[r²SCAN] hexagonal Ta3GeC2 (space group P63/mmc) (remark: −3.30 eV on another face): E_ads(O) from r2SCAN = -2.356 eV
[r²SCAN] triclinic FeCo4Ni7 (space group P-1), (0 0 1) surface plane: E_ads(O) from r2SCAN = -0.23 eV, E_ads(C) from r2SCAN = 2.45 eV, r²SCAN adsorption energy difference ΔE_C* − ΔE_O* = 2.682 eV
[r²SCAN] hexagonal SrNi2Ge (space group P63/mmc), (0001) surface plane: E_ads(O) from r2SCAN = -1.42 eV, E_ads(N) from r2SCAN = -0.13 eV, r²SCAN adsorption energy difference ΔE_N* − ΔE_O* = 1.288 eV
[r²SCAN] orthorhombic TaV2C (space group Cmcm), (0 1 0) surface plane: E_ads(O) from r2SCAN = -3.033 eV
[r²SCAN] C15 CaPd2 (space group Fd-3m), (1 1 1) surface plane: E_ads(O) from r2SCAN = -1.03 eV, energy of adsorption of CO (r²SCAN meta-GGA) = -2.15 eV, atomic oxygen adsorption energy minus CO adsorption energy from the r²SCAN meta-GGA = 1.125 eV
[r²SCAN] monoclinic Mo2RuP (space group C2/m), (1 1 0) surface plane: E_ads(O) from r2SCAN = -1.02 eV, E_ads(N) from r2SCAN = -0.88 eV, r²SCAN adsorption energy difference ΔE_N* − ΔE_O* = 0.14 eV
[r²SCAN] rhombohedral Sr2RhZn (space group R3m), (0001) surface plane: E_ads(O) from r2SCAN = -1.82 eV, energy of adsorption of CO (r²SCAN meta-GGA) = -1.38 eV, atomic oxygen adsorption energy minus CO adsorption energy from the r²SCAN meta-GGA = -0.434 eV
[r²SCAN] orthorhombic PrAgAs2 (space group Pnma), (4 1 1) surface plane: E_ads(O) from r2SCAN = -0.107 eV, energy of adsorption of OOH (r²SCAN meta-GGA) = 2.63 eV, atomic oxygen adsorption energy minus OOH adsorption energy from the r²SCAN meta-GGA = -2.74 eV
[r²SCAN] Heusler Co2MnGa (space group Fm-3m), (1 1 0) surface plane: E_ads(O) from r2SCAN = -0.915 eV
[r²SCAN] orthorhombic Fe5B2 (space group Cmmm), (1 1 1) surface plane: E_ads(O) from r2SCAN = -1.11 eV, E_ads(N) from r2SCAN = -0.97 eV, r²SCAN adsorption energy difference ΔE_N* − ΔE_O* = 0.137 eV
[r²SCAN] monoclinic Ca2Ir2Si (space group C2/c), (1 1 -1) surface plane: E_ads(O) from r2SCAN = -1.32 eV, E_ads(C) from r2SCAN = 2.03 eV, r²SCAN adsorption energy difference ΔE_C* − ΔE_O* = 3.343 eV
[r²SCAN] hexagonal Mn5Si3, (0001) surface plane: E_ads(O) from r2SCAN = -0.89 eV, E_ads(N) from r2SCAN = -0.41 eV, r²SCAN adsorption energy difference ΔE_N* − ΔE_O* = 0.478 eV
[r²SCAN] tetragonal Fe2MnAl (space group I4/mmm), (1 1 2) surface plane: E_ads(O) from r2SCAN = -1.17 eV, E_ads(N) from r2SCAN = -0.87 eV, r²SCAN adsorption energy difference ΔE_N* − ΔE_O* = 0.299 eV
[r²SCAN] rhombohedral Ag2Te2Se (space group R-3m): E_ads(O) from r2SCAN = 1.932 eV, energy of adsorption of OOH (r²SCAN meta-GGA) = 4.17 eV, atomic oxygen adsorption energy minus OOH adsorption energy from the r²SCAN meta-GGA = -2.23 eV
[r²SCAN] rhombohedral Mn3Pd5Sn2 (space group R-3m), (11-20) surface plane, slab: large: E_ads(O) from r2SCAN = -0.42 eV, energy of adsorption of CO (r²SCAN meta-GGA) = -0.95 eV, atomic oxygen adsorption energy minus CO adsorption energy from the r²SCAN meta-GGA = 0.53 eV
[r²SCAN] triclinic Mn3Fe9Co (space group P1), (1 2 -2) surface plane: E_ads(O) from r2SCAN = -1.515 eV